Calculated properties

Compound	Space group	Case	experimental value	Method	Calculated band gap [eV]
Sc2S2Te	Immm, orthorhombic	ε_biax = +4.5% in the (100) plane	-	M08-HX	3.7
Hf2CSn	R3m, rhombohedral	-	-	r²SCAN+rVV10	0.0
PbO	Pnma	at 2 GPa	PbO (tetragonal, P4/nmm) at ambient pressure: band gap 1.9 eV (indirect)	r²SCAN+rVV10	2.0
YTlSnI6	P312, trigonal	at the lattice parameters of YTlGeI6	-	PBE0	3.8
AlGeTe3	P-31m, trigonal	at the lattice parameters of AlSiTe3	-	optPBE-vdW	0.9
K3MoO3F3	R3	-	-	HSE06	5.6
Mg2Zn2SnWO8	C2/m	-	-	PBEsol	0.0
Zn2GeSiSbP3	P1, triclinic	-	-	TASK	1.3